According to r2SCAN + SOC, Ga$_2$CoMn [I4/mmm, No. 139] has an anisotropy constant K of -0.30 MJ/m³ and a MAE of -0.049 meV per magnetic atom. At the r2SCAN + SOC level, InZrFe$_2$ [Pmma, No. 51] shows a zirconium orbital moment m$_{orb}$ for S ∥ c of -0.014 Bohr magnetons and a m$_{orb}$(Zr) for M ∥ b of -0.026 Bohr magnetons. At the r2SCAN level, Ba2Rh3 [Fdd2] shows a hull distance of 42 meV per atom. According to r2SCAN+U+rVV10, CuIBr [P2$_1$/c, No. 14] has a visible light transmittance of a 10 nm film of 75 %. According to r2SCAN+U, IrCrF$_6$ [R-3, No. 148] has an EFG tensor eigenvalue V$_{zz}$ for Ir of -1.46 ×10²¹ V/m² and an Ir quadrupolar asymmetry parameter η$_Q$ of 0.00. According to r2SCAN, Fe$_2$VTi$_3$ [P4/mmm, No. 123] has a μ$_{0M}$ of 0.047 T and a spin polarization ratio at the Fermi level of -11 %. At the r2SCAN level, CsB$_3$O$_5$ [P2$_1$2$_1$2$_1$, No. 19] (temperature: 300 K) shows a lattice thermal conductivity κ$_{pure}$ of isotopically pure material of 1.5 W/(m·K) and a heat-capacity-weighted relative anharmonic linewidth (% of phonon frequency) of 2.9. At the r2SCAN with HSE06 band edges level, Al on Sn's site in Sn3GeO8 [Immm] (site 4f at 0.25 0.5 0, in the growth that favours it most) shows a defect formation energy E^f for a mid-gap Fermi level of 1.48 eV.